{"formula": "CdTe (cadmium telluride)", "case": "point defect v(Te), charge +2, atom: Cd with 3 Te at 2.76 Å, 3.6 Å from the defect", "xc": "PBEsol ΔSCF on r2SCAN geometries", "remark": "such values missed their lab check, which had only other elements", "core-level Cd 3d binding-energy shift (relative to the perfect crystal) [eV]": 0.89}
{"formula": "zinc-blende GaP", "sg": "F-43m", "case": "Cd on Ga's site next to S on P's site, charge 0, atom: Cd with 3 P at 2.48 Å and 1 S at 2.61 Å, part of the defect", "xc": "PBEsol ΔSCF on r2SCAN geometries", "remark": "such values missed their lab check, which had only other elements; one k-point can split like atoms by about 0.3 eV", "core-level Cd 3d binding-energy shift (relative to Cd on Ga's site at charge -1) [eV]": 0.54}
{"formula": "GaN (gallium nitride)", "case": "S(N)-Cd(Ga) associate, charge 0, atom: Cd with 3 N at 2.14 to 2.15 Å and 1 S at 2.42 Å, part of the defect", "xc": "HSE06 ΔSCF on r2SCAN geometries", "remark": "such values missed their lab check, which had only other elements", "core-level Cd 3d binding-energy shift (relative to Cd on Ga's site at charge -1) [eV]": 0.76}